HSE06 on r²SCAN geometries gives a Ga atom (bonded to 4 O; 2.30 Å from the defect) at an O vacancy (charge +2; the missing O was bonded to 1 In, 2 Ga and 1 Zn; nearest metals Ga at 2.3 Å, In at 2.4 Å, Ga at 2.5 Å, Ga at 2.8 Å and Zn at 2.9 Å) in amorphous InGaZnO4 (remark: such values missed their lab check; a learned potential made the glass) a ⁷¹Ga quadrupolar coupling constant C_Q of 39.6 MHz. r2SCAN meta-GGA predicts that a Ga atom (bonded to 5 O at 1.90 to 1.98 Å) in amorphous Ga2O3 (defect-free, quenched sample 4) (remark: such values missed their lab check; a learned potential made the glass) has a ⁷¹Ga quadrupolar coupling constant C_Q of 31.0 MHz and an asymmetry η_Q of the quadrupole coupling tensor of 0.40. r2SCAN meta-GGA gives a Ga atom (bonded to 4 O at 1.83 to 1.89 Å) (the lower in coupling of 2 such) in amorphous 1:2:1 indium-gallium-zinc oxide (quenched, defect-free, sample ID 2) (remark: such values missed their lab check; a learned potential made the glass) a ⁷¹Ga quadrupolar coupling constant C_Q of -18.0 MHz and an asymmetry η_Q of the quadrupole coupling tensor of 0.65. HSE06 on r²SCAN geometries gives a Ga atom (bonded to 4 O; 3.72 Å from the defect) at an O vacancy holding one H (charge +1; as H on metal; the missing O was bonded to 2 Ga and 1 Zn; nearest metals Ga at 1.8 Å, Zn at 2.2 Å, Ga at 2.8 Å, Ga at 3.1 Å and Ga at 3.3 Å) in gallium zinc oxide (amorphous, 2 Ga per 1 Zn) (remark: such values missed their lab check; a learned potential made the glass; the sign means little, as η is near 1) a ⁷¹Ga quadrupolar coupling constant C_Q of 22.1 MHz. r2SCAN meta-GGA gives a Ga atom (bonded to 5 O; to 6 O without the defect; 2.34 Å from the defect) at an O vacancy (charge 0; the missing O was bonded to 1 In and 3 Ga; nearest metals In at 1.8 Å, Ga at 1.9 Å, Ga at 2.3 Å, Ga at 2.3 Å and Ga at 3.2 Å) in indium gallium oxide (amorphous, 1 In per 2 Ga) (remark: such values missed their lab check; a learned potential made the glass) a ⁷¹Ga quadrupolar coupling constant C_Q of -22.1 MHz and an asymmetry η_Q of the quadrupole coupling tensor of 0.53. r2SCAN meta-GGA predicts that a Ga atom (bonded to 4 O; 3.44 Å from the defect) at an O vacancy holding one H (charge -1; as H on metal; the missing O was bonded to 1 In and 2 Ga; nearest metals Ga at 1.5 Å, In at 1.6 Å, Ga at 2.3 Å, Ga at 3.3 Å and Zn at 3.6 Å) in amorphous 1:4:1 indium-gallium-zinc oxide (remark: such values missed their lab check; a learned potential made the glass; metals trap two of the electrons, and in HSE06 such forms are almost never as stable as charge +1; the sign means little, as η is near 1) has a ⁷¹Ga quadrupolar coupling constant C_Q of 4.4 MHz and an asymmetry η_Q of the quadrupole coupling tensor of 0.95. LAK on r²SCAN geometries predicts that a Ga atom (bonded to 5 O; 3.93 Å from the defect) at an O vacancy (charge 0; the missing O was bonded to 3 Ga; nearest metals Ga at 1.4 Å, Ga at 1.5 Å, Ga at 2.1 Å, Ga at 3.2 Å and Ga at 3.3 Å) in amorphous Ga-Zn oxide (Ga:Zn = 5:1) (remark: such values missed their lab check; a learned potential made the glass) has a ⁷¹Ga quadrupolar coupling constant C_Q of 13.4 MHz. r²SCAN with semicore states predicts that a Ga atom (bonded to 5 O at 1.83 to 2.06 Å) in amorphous 1:3:2 indium-gallium-zinc oxide (quenched, defect-free, sample ID 5) (remark: such values missed their lab check; a learned potential made the glass; the sign means little, as η is near 1) has a ⁷¹Ga quadrupolar coupling constant C_Q of -9.6 MHz. LAK on r²SCAN geometries predicts that a Ga atom (bonded to 4 O; 1.85 Å from the defect) at an O vacancy (charge +2; the missing O was bonded to 1 In and 2 Ga; nearest metals Ga at 1.8 Å, In at 2.3 Å, Ga at 2.7 Å, Ga at 2.8 Å and In at 3.2 Å) in indium gallium oxide (amorphous, 1 In per 1 Ga) (remark: such values missed their lab check; a learned potential made the glass; includes a lasting rearrangement of the glass) has a ⁷¹Ga quadrupolar coupling constant C_Q of 32.6 MHz.